{"compound": "Al3Lu", "space_group": "Pm-3m", "system": "O_i–V_Al pair, in a hole beside the vacant site", "method": "PBEsol", "remark": "not checked against measurements", "ΔE_f relative to the most stable O site (Al-rich limit set by E_f = 0 for a native defect) [eV]": 1.56, "ΔE_f relative to the most stable O site (Lu-rich limit set by E_f = 0 for a native defect) [eV]": 0.53, "ΔE_f relative to the most stable O site (midpoint chemical potentials) [eV]": 0.99}